Computed values

With optB88-vdW//rev-vdW-DF2, we obtain for the decomposition of adsorbed SiClI to adsorbed SiI and adsorbed Cl on silicon-terminated TiSi(210) (indexed with b < c < a) (remark: the same calculation in rev-vdW-DF2 missed its lab check) an Ea from the adsorbed reactant of 0.16 eV.

Calculations on SiH4 adsorbed on amorphous InGaZnO4 with 6.9 OH per nm² (coverage 0.86 per nm², intact) with ωB97M-V//r²SCAN+rVV10 (remark: not checked against measurements; one small patch, and a learned potential made the glass; the surface is metastable, as it has a lower form) yield a ΔE_ads (negative means binding) of -0.40 eV.

With RPBE//r²SCAN+rVV10, we obtain for the reaction APTES → C9H22NO3Si* + H* (by C-H scission, with the H going to the surface's N; APTES = (3-aminopropyl)triethoxysilane) on clean (100)-oriented TiN surface (1.16 nm² cell) (remark: not checked against measurements) a reaction energy before product desorption, relative to the separated reactants of 1.96 eV.

Calculations on the gas-phase dissociative electron attachment e⁻ + SiMeCl → SiMe + Cl⁻ with B2GP-PLYP-D3(BJ)//ωB97X-D3(BJ) (remark: not checked against measurements) yield an Eth (thermochemical, 0 K) of 0.97 eV.

Calculations on AlCpI2 adsorbed on Al/Rh-terminated RhAl(110) with detailed balance with unit sticking on rev-vdW-DF2 (remark: this method missed its lab check on binding energies; some starts fell apart, so it may be short-lived) yield a log10 of the rate constant for desorption in s⁻¹ at 200 °C of -14.1, a log10 of the rate constant for desorption in s⁻¹ at 300 °C of -8.3 and a log10 of the rate constant for desorption in s⁻¹ at 400 °C of -4.2.

With r²SCAN+rVV10, we obtain for one Mn atom on free-standing monolayer h-BN with a four-atom hole (one N and its three neighbours) whose 6 rim atoms each carry one H (remark: this method missed its lab check) a binding energy at the most stable site, relative to the free atom (positive = bound) of 0.23 eV, a transition-state energy relative to the isolated atom, for passage through the sheet of 0.87 eV, an energy of the Mn atom at its global minimum site, bulk Mn as reference of 3.22 eV, a formation energy of the pass-through transition state, referenced to bulk Mn of 4.33 eV, a relative energy of the deepest site (zero: adatom on pristine sheet) of -0.07 eV and an energy change from an adatom on the pristine sheet to the transition state for crossing the sheet of 1.04 eV.

Calculations on H_i–N_C in 3C-carborundum in F-43m, No. 216 (in its lowest form at each charge) with hybrid DFT (HSE06) (remark: the pair may not be bound; not checked against measurements) yield an E(+2/0) - E_VBM of 1.19 eV, a shift per unit pressure of the (+2/0) defect level measured from the valence band edge, ET − EV of 0 meV/GPa and a d[EC − ε(+2/0)]/dP of -3 meV/GPa.

Calculations on Sn(OtBu)4 adsorbed on hydroxylated α-Al2O3(0001), with 15.3 bridging OH per nm² (coverage 0.73 per nm², intact) with r²SCAN+rVV10 (remark: not checked against measurements) yield a ΔE_ads (negative means binding) of -0.96 eV.

Calculations on a freestanding Hf0.5Zr0.5O2 membrane with (001) faces and 2 cation layers, derived from the polar oIII polymorph (Pca2_1) (polar axis c, Hf and Zr in alternate planes, with 2 H2O taken up on each face and 1 × (H⁺ taken off on the positive face and H⁺ added on the negative face) per 26 Å² cell) with PBEsol on r²SCAN+rVV10 geometries (remark: not checked against measurements; rough, as the bare film leaves this phase) yield a H2O adsorption energy per cell relative to the bare film (negative = favorable) of -5.227 eV.

Calculations on the reaction Si-O + H2O → Si-OH + H-O of one molecule with one Si-O bond in glassy Na2Si2O5 (at one 1.56 Å bond picked as typical, with the attacked Si bonded to 4 O, and the leaving O to 1 Si and 3 Na at angles of 112°, 113° and 144° to the bond) with transition-state theory on r²SCAN+rVV10 (remark: not checked against measurements; a learned potential made the glass; other bonds change too; may be several orders of magnitude too high; the search is unsure in glasses with a metal; includes the molecule's move from another atom, where it may react more easily; the attacked bond doesn't fully break; no tunnelling or back reaction) yield a log10 of the reaction rate constant k in s⁻¹ at 25 °C, starting from the molecular precursor state beside the bond of -11.7.

With RPBE on r²SCAN geometries, we obtain for W_i migration in hexagonal titanium carbosilicide in P6_3/mmc, No. 194 (remark: not checked against measurements) an in-plane migration barrier, (001) plane of 0.51 eV and a formation energy of the highest transition state for W migration, referenced to bulk W of 3.16 eV.

Calculations on vacancy-assisted lithium migration in cubic iridium in Fm-3m, No. 225 (on Ir's site, paired with a vacancy of Ir) with DFT (r2SCAN) (remark: this method missed its lab check on differences between solutes) yield an activation energy of diffusion with equilibrium vacancies of 4.12 eV and an extrinsic diffusion activation energy (fixed vacancy concentration) of 2.46 eV.